First-principles data

r2SCAN+U predicts that vanadium oxide (VO) (Pmmn, orthorhombic) has a bulk modulus of 180 GPa.

r²SCAN gives NaPd3InSn intermetallic (P3m1, trigonal) a bulk modulus of 88 GPa.

r²SCAN gives 1T-TiLiS2 (P-3m1, trigonal) a bulk modulus of 59 GPa.

r²SCAN predicts that calcium magnesium titanium oxide (CaMgTi2O6) (P42/nmc, tetragonal) has a bulk modulus of 203 GPa.

r2SCAN+U+rVV10 gives niobium molybdenum oxide (NbMoO4) (Cmmm, orthorhombic) a bulk modulus of 227 GPa.

GGA-PBEsol predicts that Heusler InNi2Mg has a bulk modulus of 123 GPa.

GGA-PBEsol gives titanium cadmium oxide (Ti3Cd3O) (Fd-3m, cubic) a bulk modulus of 122 GPa.

r²SCAN gives CrSi (P213) a bulk modulus of 160 GPa.

r2SCAN+rVV10 gives SrTiP2O8 (C2/c, monoclinic) a bulk modulus of 78 GPa.

r2SCAN+rVV10 gives La2Ni2Zn (Immm) a bulk modulus of 78 GPa.

r2SCAN+rVV10 predicts that ZnBaOTe (Cmcm, orthorhombic) has a bulk modulus of 51 GPa.

r2SCAN+rVV10 gives palmierite-type Ba3Nb2O8 (R-3m) a bulk modulus of 78 GPa.